Formula  Symmetry  System  Theory  Remark  Result  observed
HfO₂(-111) (monoclinic, fluorinated surface, 18.3 F/nm²)  -  reaction Hf* + F* + Al(CH3)3(g) → Hf(CH3)* + AlF(CH3)2(g) at a top Hf atom (originally bonded to already come out onto the surface, 6.3 Å from its site, and has 6 F), rebuilt surface geometry, in-plane cell area 1.31 nm²  RPBE//r²SCAN+rVV10  not checked against measurements; the surface has many rebuilt forms, and lower ones may exist; the surface is metastable, as it has a lower form  energy of reaction for ligand uptake 0.26 eV  -
lanthanum on hafnium's site in a stack of monoclinic HfO₂(001) sandwiched between Ti₃AlC(001) electrodes  -  5.3 angstrom from the electrode's outer atomic plane at interface no. 1, inside monoclinic HfO₂, bonding partners 7 O, 7.5×10¹³ per square centimetre  LAK  one site in one model  charge state at the electrode Fermi level -1 e; Bader electron transfer from the defect to the electrode -0.24; QTAIM atomic charge of La 2.17 e  -
oxygen vacancy in 1:1:2 amorphous In-Ga-Zn oxide (In:Ga:Zn cation ratio)  -  sample #6, 162 atoms  DFT-r2SCAN  a learned potential made the glass; not checked against measurements; the RPA puts such levels lower in energy  depth of the thermodynamic transition level ε(+2/0) below the CBM, using the most stable site for each charge -0.27 eV  -
alpha-alumina  -  Ruᵢ, total magnetic moment 1 μB for q = +3 and 0 μB for q = +2, metastable configuration at q = +3  DFT-HSE06  such energies were too low in their lab check  vertical PL energy, conduction band electron captured by the defect at q = +3 5.26 eV; E_abs for electron photoemission to the conduction band from q = +2 (vertical) 7.46 eV; Eem for hole capture at q = +2 (vertical, if radiative) 0.66 eV; vertical valence-band-to-defect transition energy, initial charge +3 2.86 eV  -
gaseous InF3(py)⁺  -  doublet, in loosely held pieces, cation of: trifluoro(pyridine)indium  ωB97X-D3(BJ)  -  Hirshfeld charge on In 0.99 e; Hirshfeld q_min(F) -0.34 e; highest q_Hirshfeld among the F atoms -0.29 e; Hirshfeld spin density on In 0.00; unpaired spin population on each fluorine from Hirshfeld analysis 0.00  -
the gas-phase reaction SiCl(CH3)3 + SiH(OSiH3)3 → SiH(CH3)3 + SiCl(OSiH3)3  -  second reactant: a molecular model of a hydride; surface modeled: silica  PBE0-D3(BJ)//ωB97X-D3(BJ)  not checked against measurements  enthalpy barrier at 298 K with respect to the free reactants on the singlet potential energy surface 158.4 kJ mol⁻¹  -
addition reaction MoOCl₃ + SiH₄ → MoH(SiH₃O)Cl₃ in the gas phase  -  -  PW6B95-D3(BJ)//ωB97X-D3(BJ)  not checked against measurements  H(products) − H(reactants) at 298 K -31.6 kJ mol⁻¹  -
amorphous In-Ga-Zn oxide (In:Ga:Zn = 1:1:4)  -  Zn atom (bonded to 4 O; 2.84 Å from the defect) at an O vacancy (charge 0; the missing O was bonded to 1 Ga and 3 Zn; nearest metals Zn at 1.5 Å, Ga at 1.6 Å, Zn at 2.2 Å, Zn at 2.6 Å and Zn at 2.8 Å)  DFT-r2SCAN  such values missed their lab check; a learned potential made the glass; includes a lasting rearrangement of the glass  QCC C_Q for Zn-67 53.4 MHz; EFG asymmetry parameter η 0.29  -
flat-layered hexagonal phase of GaN, with out-of-plane buckling not allowed  -  εxx = εyy = -2% referred to the wurtzite phase's (0001) plane  DFT-PBEsol  not checked against measurements  relative energy (wurtzite film = 0) 672.4 meV per formula unit  -
ZrO₂ (Pca2₁) doped with Ge at 6.25% of the cation sublattice  -  Zr₃₀Ge₂O₆₄ SQS (one configuration), (001) film strained biaxially by -2%, collective polarization reversal with role reversal of polar and spacer layers  DFT-PBEsol  the same calculation in r2SCAN+rVV10 missed its lab check; real films switch at far lower fields  intrinsic switching field from the maximum slope of the energy path, forward 6.7 MV/cm; intrinsic Ec from the steepest slope of the path (backward) 6.7 MV/cm  -
(10-11) tantalum disilicide surface  P6₄22  outer planes as cut: TaSi/Si/Si/Si at depths of 0.0/0.5/1.1/1.2 Å  RPBE//rev-vdW-DF2  not checked against measurements  work function φ 3.93 eV  TaSi2 (P6222): work function 4.71 eV (298 K)
a-SiOCN containing 11 at.% H (Si₄₀O₄₀N₁₈C₁₀H₁₄ cell)  -  one CH4 molecule  transition-state theory on r²SCAN on r²SCAN+rVV10 geometries  not checked against measurements; the glass is a bond-switching model; may hold only below about 10^5 Pa; uncertain by an order of magnitude or more; a real film may be far more permeable  5-cell median of log₁₀ permeability at 25 °C in the dilute limit, with permeability in mol·m/(m²·s·Pa) -42.8  -